With hybrid DFT (HSE06), we obtain for Ti on Al's site in wurtzite AlN in P63mc (charge 0, spin 1/2, about Cs symmetry, nucleus: Al with 4 N at 1.88 to 1.90 Å, 3.16 Å from the atom with the most spin, mean of 2 alike) (remark: the isotropic part lacks core polarization) an aluminum-27 A-tensor principal value closest to zero of 7.18 MHz, a principal ²⁷Al hyperfine coupling of second-largest magnitude of 8.19 MHz and an aluminum-27 A-tensor principal value with the largest magnitude of 10.4 MHz.